We ran r2SCAN on Y2ScInN4 [Cmmm] (-2% uniaxial strain along [010]) and found that its longest distance from In to its first shell of neighbours is 2.440 Å and its mean transverse strain is 0.572 %.
When monoclinic In<sub>3</sub>GaAsPSb<sub>2</sub> [Cm, no. 8] (-1% biaxial strain in the (001) plane) is calculated with r2SCAN, the longest distance from In to its first shell of neighbours is 2.826 Å and the strain normal to the (001) plane is 0.838 %.